First-principles data

K3FeO2 [P41212, tetragonal]
functional: r2SCAN
isochoric specific heat at 298 K: 0.658 J/(g K)

Cr3Si-type Mo3Al
functional: r2SCAN
remark: without LO-TO splitting
highest zone-center phonon frequency: 353 cm⁻¹

LiNbO2 (lithium niobite) [R3m, rhombohedral], n-type conduction
functional: r²SCAN + SOC
highest power factor over relaxation time (300 K): 22 ×10¹⁰ W/(m K² s)
highest power factor over relaxation time (600 K): 48 ×10¹⁰ W/(m K² s)
highest power factor over relaxation time (900 K): 70 ×10¹⁰ W/(m K² s)

CaZnO2 [P3121, trigonal], n-type conduction
functional: HSE06 + SOC
Seebeck coefficient at 900 K (doping 1e+18 per cm³): -518 μV/K
Seebeck coefficient at 900 K (doping 1e+19 per cm³): -322 μV/K
Seebeck coefficient at 900 K (doping 1e+20 per cm³): -143 μV/K

BaLa2Se4 [I-42d]
functional: r²SCAN+rVV10 and r²SCAN
electron Frohlich coupling: 1.56
electron polaron binding: 37 meV
electron polaron mass: 0.80 m_e
mean longitudinal polar phonon: 23 meV

In6TeO12 [R-3, rhombohedral], holes
functional: HSE06 + SOC
remark: The holes are so heavy that they may hop rather than move in bands, which the calculation assumes
highest power factor over relaxation time (300 K): 9.8 ×10¹⁰ W/(m K² s)
highest power factor over relaxation time (600 K): 14 ×10¹⁰ W/(m K² s)
highest power factor over relaxation time (900 K): 17 ×10¹⁰ W/(m K² s)

BiSiTe3 [R-3, rhombohedral], T = 300 K
functional: r²SCAN+rVV10
median free path (heat carriers): 52 nm
median speed (heat carriers): 1.4 km/s
median lifetime (heat carriers): 30 ps

BiIrS [P213], at 300 K
functional: r2SCAN
frequency below which heat is carried (50%): 57 cm-1
frequency below which heat is carried (90%): 92 cm-1